First-principles data

Sc3Ir2Au in P4/mmm / r²SCAN / Sc 3d partial density of states at the Fermi level per eV per Sc atom 0.34 / Ir 5d partial density of states at the Fermi level per eV per Ir atom 0.16 / Au 5d partial density of states at the Fermi level per eV per Au atom 0.089
Ba7Sn3N2 in Cmmm / r²SCAN / Ba 5d partial density of states at the Fermi level per eV per Ba atom 0.058 / Sn 5s partial density of states at the Fermi level per eV per Sn atom 0.019 / Sn 5p partial density of states at the Fermi level per eV per Sn atom 0.21 / N 2p partial density of states at the Fermi level per eV per N atom 0.053
LiMnUSe4 in Imma / r2SCAN+rVV10 / Mn 3d partial density of states at the Fermi level per eV per Mn atom 0.27 / U 6d partial density of states at the Fermi level per eV per U atom 0.086 / U 5f partial density of states at the Fermi level per eV per U atom 0.80 / Se 4p partial density of states at the Fermi level per eV per Se atom 0.20
NaRh2O4 in Pnma / r²SCAN / Rh 4d partial density of states at the Fermi level per eV per Rh atom 0.35 / O 2p partial density of states at the Fermi level per eV per O atom 0.12
SrLa2Ge6 in P6/mmm / r²SCAN / Sr 4d partial density of states at the Fermi level per eV per Sr atom 0.30 / La 5d partial density of states at the Fermi level per eV per La atom 0.56 / La 4f partial density of states at the Fermi level per eV per La atom 0.17 / Ge 4s partial density of states at the Fermi level per eV per Ge atom 0.12 / Ge 4p partial density of states at the Fermi level per eV per Ge atom 0.33
UNpSbN2 in I4mm / r²SCAN / U 6d partial density of states at the Fermi level per eV per U atom 0.016 / U 5f partial density of states at the Fermi level per eV per U atom 0.16 / Np 6d partial density of states at the Fermi level per eV per Np atom 0.025 / Np 5f partial density of states at the Fermi level per eV per Np atom 0.17 / Sb 5s partial density of states at the Fermi level per eV per Sb atom 0.003 / Sb 5p partial density of states at the Fermi level per eV per Sb atom 0.083
BaSr3Au3 in Cmcm / r²SCAN / Ba 5d partial density of states at the Fermi level per eV per Ba atom 1.19 / Sr 4d partial density of states at the Fermi level per eV per Sr atom 0.57 / Au 5d partial density of states at the Fermi level per eV per Au atom 0.023
ZrRhPdZn in I-4m2 / r²SCAN / Zr 4d partial density of states at the Fermi level per eV per Zr atom 0.58 / Rh 4d partial density of states at the Fermi level per eV per Rh atom 0.20 / Pd 4d partial density of states at the Fermi level per eV per Pd atom 0.10 / Zn 3d partial density of states at the Fermi level per eV per Zn atom 0.008
Nb5Rh4Ir in P4/mmm / r²SCAN / Nb 4d partial density of states at the Fermi level per eV per Nb atom 0.96 / Rh 4d partial density of states at the Fermi level per eV per Rh atom 0.43 / Ir 5d partial density of states at the Fermi level per eV per Ir atom 0.39
BaSrBiMgO6 in F-43m / r²SCAN / Ba 5d partial density of states at the Fermi level per eV per Ba atom 0.030 / Sr 4d partial density of states at the Fermi level per eV per Sr atom 0.044 / Bi 6s partial density of states at the Fermi level per eV per Bi atom 0.00 / Bi 6p partial density of states at the Fermi level per eV per Bi atom 0.012 / O 2p partial density of states at the Fermi level per eV per O atom 0.80
ZrNi3Zn2 in P-3m1 / r²SCAN / Zr 4d partial density of states at the Fermi level per eV per Zr atom 0.76 / Ni 3d partial density of states at the Fermi level per eV per Ni atom 0.52 / Zn 3d partial density of states at the Fermi level per eV per Zn atom 0.011
BiCu3Se4 in Pmn21 / r²SCAN / Bi 6s partial density of states at the Fermi level per eV per Bi atom 0.26 / Bi 6p partial density of states at the Fermi level per eV per Bi atom 0.12 / Cu 3d partial density of states at the Fermi level per eV per Cu atom 0.59 / Se 4p partial density of states at the Fermi level per eV per Se atom 0.94